Within OFR2, ScRh$_{2}$NiB (space group P4/mmm) (remark: doubtful: it includes the strain energy of another functional's geometry) is found to have a heat of formation of -0.71 eV/atom.

Within PET-MAD-S 1.6 (machine-learned potential), La$_{2}$CuAuIn$_{2}$Ga$_{4}$ (space group Pmm2) (superlattice period 1 + 1) is found to have a G$_{Hill}$ of 33.96 GPa, an E$_{VRH}$ of 89.32 GPa, a Poisson's ratio ν$_{H}$ in the Hill approximation of 0.315, an aggregate compressional wave velocity V$_{P}$ of 3.926 km s⁻¹, a polycrystalline shear wave velocity of 2.039 km s⁻¹ and a Θ$_{D}$ (elastic) of 245.2 K.

Within PBEsol+DMFT, Cr$_{2}$Ir$_{2}$CoNi (space group P$\bar{1}$) (superlattice period 2 + 2) is found to have a largest lasting magnetic moment of any d shell in the paramagnetic regime of 0.299 μB, a largest equal-time local magnetic moment of any d shell of 2.068 μB and a mass enhancement factor of 1.347.

HgZn$_{2}$SeTe$_{2}$ (space group C222) was studied in r2SCAN, where its heat of formation equals -0.35 eV/atom.

wurtzite gallium(III) arsenide (space group P6$_{3}$mc) was studied in HSE03, where its calculated E$_{g}$ equals 1.12 eV. In experiments on GaAs (F-43m), the band gap is 1.42 eV (298 K, direct).

Within r2SCAN, MgCoPtSi$_{2}$ (space group Amm2) (superlattice period 2 + 2) is found to have an average volume per atom of 15.1 A^3/atom.

VMoMnGe (space group F$\bar{4}$3m) was studied in PBEsol (remark: not the ground state), where its heat of formation equals -0.11 eV/atom.

Within r2SCAN, Ba2H2O2BrCl (space group P3m1) (1 + 1 superlattice) (remark: doubtful) is found to have a reciprocal of the direction-averaged inverse hole effective mass of 4.189 m_0.

Within revTPSS, Au$_{4}$In$_{4}$BiSb (space group P$\bar{3}$m1) (superlattice period 1 + 1) (remark: doubtful: it includes the strain energy of another functional's geometry) is found to have a heat of formation of -0.05 eV/atom.

Within r2SCAN, Ti$_{4}$Zn$_{2}$ON (space group Amm2) (superlattice period 1 + 1) is found to have a mean interatomic distance between oxygen and its 6 nearest neighbouring atoms of 2.109 Å.

Within r2SCAN-L, CdZn$_{2}$BiSb (space group P3m1) (superlattice period 1 + 1) is found to have a DOS near E$_{F}$ (about ±0.4 eV) of 0.300 states/eV per atom.

Within r2SCANh, CaLaCuSe3 (space group P21/m) is found to have a calculated E$_{g}$ of 1.41 eV.

Cu$_{6}$InSn (space group P4/mmm) (superlattice period 1 + 1) was studied in r2SCAN, where its heat of formation equals 0.04 eV/atom.

CsZnP (space group P6$_{3}$/mmc) was studied in r2SCANh, where its calculated E$_{g}$ equals 1.14 eV.

Within r2SCAN, HfZrCN (space group P$\bar{3}$m1) (superlattice period 4 + 4) is found to have a heat of formation of -1.54 eV/atom.

Within PBEsol, HfWSi (space group Pnma) is found to have a heat of formation of -0.67 eV/atom.